Task: estimate the rev-vdW-DF2 result for CH3CC(a) → CH2CC(a) + H(a) on the Si-terminated (112) face of the tetragonal polymorph of MoSi2 (remark: the surface itself rearranges).
Answer: C-H distance in the transition state (breaking bond) 1.85 Å, magnitude of the transition state's imaginary frequency (rigid slab) 572 cm-1, net Bader charge on the adsorbate in the transition state -2.57 e and zero-point correction to the forward barrier -0.16 eV

Task: estimate the rev-vdW-DF2 result for *CH3C(CH2)O → *CH3C(CH)O + *H over Cu(111).
Answer: C-H distance in the transition state (breaking bond) 1.77 Å, magnitude of the transition state's imaginary frequency (rigid slab) 993 cm-1, net Bader charge on the adsorbate in the transition state -0.78 e and zero-point correction to the forward barrier -0.17 eV

Task: estimate the rev-vdW-DF2 result for *C2H4 → *CH2CH + *H over Rh(211).
Answer: C-H distance in the transition state (breaking bond) 1.66 Å, magnitude of the transition state's imaginary frequency (rigid slab) 758 cm-1, net Bader charge on the adsorbate in the transition state -0.16 e and zero-point correction to the forward barrier -0.13 eV

Task: estimate the rev-vdW-DF2 result for *N(CH3)3 → *CH3N(CH2)CH3 + *H over Ru(0001).
Answer: C-H distance in the transition state (breaking bond) 1.51 Å, magnitude of the transition state's imaginary frequency (rigid slab) 991 cm-1, net Bader charge on the adsorbate in the transition state -0.06 e and zero-point correction to the forward barrier -0.16 eV

Task: estimate the rev-vdW-DF2 result for the reaction Ir(EtCp)(chd)* + O* → Ir(cyclo[CH2CHCHCHCHCH])(EtCp)* + OH* on Ir(111) precovered with 7.4 O per nm² (1.61 nm² cell, chd: 1,3-cyclohexadiene) (remark: the barrier may be too high, as the path starts above the reactants' lowest state).
Answer: C-H distance in the transition state (breaking bond) 1.20 Å, H-O distance in the transition state (forming bond) 1.50 Å, magnitude of the transition state's imaginary frequency (rigid slab) 229 cm-1, net Bader charge on the adsorbate in the transition state 0.10 e and zero-point correction to the forward barrier -0.09 eV

Q: What does rev-vdW-DF2 give for the reaction CH3NC* + O* → CH2NC* + OH* on Ni(111)?
A: The C-H distance in the transition state (breaking bond) is 1.54 Å, the H-O distance in the transition state (forming bond) is 1.13 Å, the magnitude of the transition state's imaginary frequency (rigid slab) is 1062 cm-1, the net Bader charge on the adsorbate in the transition state is -1.01 e and the zero-point correction to the forward barrier is -0.16 eV.

Q: What does rev-vdW-DF2 give for the reaction CH2C* + O* → CHC* + OH* on Mo(111)?
A: The C-H distance in the transition state (breaking bond) is 1.38 Å, the H-O distance in the transition state (forming bond) is 1.34 Å, the magnitude of the transition state's imaginary frequency (rigid slab) is 1394 cm-1, the net Bader charge on the adsorbate in the transition state is -2.23 e and the zero-point correction to the forward barrier is -0.15 eV.

Q: What does rev-vdW-DF2 give for the dissociation of adsorbed CH3CH2CH2CH3 into adsorbed CH3CH2CH2CH2 and H on the N/Ti-terminated TiN(100) surface?
A: The C-H distance in the transition state (breaking bond) is 1.65 Å, the magnitude of the transition state's imaginary frequency (rigid slab) is 759 cm-1, the net Bader charge on the adsorbate in the transition state is -0.15 e and the zero-point correction to the forward barrier is -0.14 eV.

Q: What does rev-vdW-DF2 give for the reaction cyclo[CCHCHCHCH]* → cyclo[CCCHCHCH]* + H* on Si-terminated C49-TiSi2(021) (axes a < c < b)?
A: The C-H distance in the transition state (breaking bond) is 1.54 Å, the magnitude of the transition state's imaginary frequency (rigid slab) is 903 cm-1, the net Bader charge on the adsorbate in the transition state is -2.01 e and the zero-point correction to the forward barrier is -0.10 eV.

Task: estimate the rev-vdW-DF2 result for the elementary step CH2CHCH2* → CH2CHCH* + H* on the Si-terminated (011) surface of MnP-type RhSi (axes b < a < c).
Answer: C-H distance in the transition state (breaking bond) 1.19 Å, magnitude of the transition state's imaginary frequency (rigid slab) 211 cm-1, net Bader charge on the adsorbate in the transition state -0.74 e and zero-point correction to the forward barrier -0.11 eV

Task: estimate the rev-vdW-DF2 result for the dissociation of adsorbed CH3CH into adsorbed CH2CH and H on the Al/Rh-terminated RhAl(110) surface.
Answer: C-H distance in the transition state (breaking bond) 1.58 Å, magnitude of the transition state's imaginary frequency (rigid slab) 808 cm-1, net Bader charge on the adsorbate in the transition state -0.52 e and zero-point correction to the forward barrier -0.12 eV

Q: What does rev-vdW-DF2 give for C2H5(ads) → C2H4(ads) + H(ads) on Si-terminated Mo3Si(110)?
A: The C-H distance in the transition state (breaking bond) is 1.70 Å, the magnitude of the transition state's imaginary frequency (rigid slab) is 586 cm-1, the net Bader charge on the adsorbate in the transition state is -1.06 e and the zero-point correction to the forward barrier is -0.16 eV.

Q: What does rev-vdW-DF2 give for CH3C(CH)N(ads) → CH2C(CH)N(ads) + H(ads) on Si-terminated CoSi2(111)?
A: The C-H distance in the transition state (breaking bond) is 1.73 Å, the magnitude of the transition state's imaginary frequency (rigid slab) is 886 cm-1, the net Bader charge on the adsorbate in the transition state is -2.01 e and the zero-point correction to the forward barrier is -0.19 eV.

Task: estimate the rev-vdW-DF2 result for the conversion of adsorbed CH2CHC and adsorbed oxygen into adsorbed CHCHC and adsorbed OH on Co(0001).
Answer: C-H distance in the transition state (breaking bond) 1.48 Å, H-O distance in the transition state (forming bond) 1.27 Å, magnitude of the transition state's imaginary frequency (rigid slab) 1578 cm-1, net Bader charge on the adsorbate in the transition state -1.52 e and zero-point correction to the forward barrier -0.13 eV

Q: What does rev-vdW-DF2 give for the HfSi(210) surface reaction N(CH3)2* → CH3NCH2* + H* (Si-terminated slab, cell edges b < c < a)?
A: The C-H distance in the transition state (breaking bond) is 1.74 Å, the magnitude of the transition state's imaginary frequency (rigid slab) is 625 cm-1, the net Bader charge on the adsorbate in the transition state is -0.72 e and the zero-point correction to the forward barrier is -0.17 eV.

Q: What does rev-vdW-DF2 give for the dissociation of adsorbed CH2NH2 into adsorbed CHNH2 and H on the Al/Sc-terminated Al3Sc(111) surface?
A: The C-H distance in the transition state (breaking bond) is 1.65 Å, the magnitude of the transition state's imaginary frequency (rigid slab) is 1074 cm-1, the net Bader charge on the adsorbate in the transition state is -1.35 e and the zero-point correction to the forward barrier is -0.17 eV.